Simulation summary

compound; case; functional; remark; result
vitreous ZrO2; reaction Zr-O + HBr → Zr-Br + H-O of one molecule with one Zr-O bond, at one 1.96 Å bond picked for a low transition state, with the attacked Zr bonded to 6 O, and the leaving O to 2 Zr at an angle of 146° to the bond; rev-vdW-DF2 on r2SCAN+rVV10 geometries; "the same calculation in r2SCAN+rVV10 missed its lab check on reaction energies; a learned potential made the glass; other bonds change too; the search is unsure in glasses with a metal"; E(product) − E(empty glass) − E(free molecule) 0.22 eV
amorphous Si3N4 surface with 4.3 F/nm² and 4.3 NH/nm²; etch step (*N)3SiF + H(g) → (*N)2SiHF + *N• (H• breaking the Si-N back bond, from the Si side), at a site with one Si that starts bonded to F at 1.58, N at 1.73, N at 1.77 and N at 1.80 Å, whose 1.80 Å bond breaks, 1.16 nm² cell; HSE06-D3(BJ)//r2SCAN+rVV10; "not checked against measurements; its edge-sharing tetrahedra may be unusually reactive; one patch of a glass that a learned potential made; one site of one small amorphous model; the surface is metastable, as it has a lower form"; ΔE (separated reactants → product) -0.40 eV
elementary step H2O2* → OOH* + H* on PF3-covered Rh(111) with 3.0 preadsorbed PF3 per nm²; 1.01 nm² cell; rev-vdW-DF2; "not checked against measurements; an adsorbed state may be short-lived"; ΔE_rxn (species adsorbed separately) -0.23 eV
CH3C(ads) → CH3(ads) + C(ads) on mixed-terminated (Si/Ti) Ti5Si3(0001); -; RPBE//rev-vdW-DF2; "not checked against measurements; the program warned about an electronic state; an adsorbed atom has sunk below the surface"; ΔE_rxn (species adsorbed separately) -2.43 eV
the reaction IrO(cod)* → Ir(cod)* + O* on Ir(100); cod: 1,5-cyclooctadiene; r2SCAN+rVV10//rev-vdW-DF2; this method puts whole depositions too far uphill; ΔE_rxn (species adsorbed separately) -0.38 eV
unpassivated Cu(111) surface; "reaction Me* → CH2* + H* (ligand's decomposition on a metal; following CH4 → Me* + H), 0.88 nm² cell"; rev-vdW-DF2//r2SCAN+rVV10; not checked against measurements; "energy of the products relative to the reactants 0.86 eV; ΔEr (product at best site found) 0.82 eV"
surface reaction cyclo[C(CH3)(SiCl3)CHCHCHCH]* → (MeCp)* + SiCl3* on the Sc/Si-terminated ScSi(010) slab, axes labelled so that c < a < b; -; optB88-vdW//rev-vdW-DF2; not checked against measurements; ΔE_rxn (species adsorbed separately) -3.02 eV
cleavage of CHC* into C2* and H* on the Al/Cu-terminated (101) surface of θ-phase CuAl2; -; RPBE//rev-vdW-DF2; "not checked against measurements; the surface itself rearranges"; ΔE_rxn (species adsorbed separately) 0.60 eV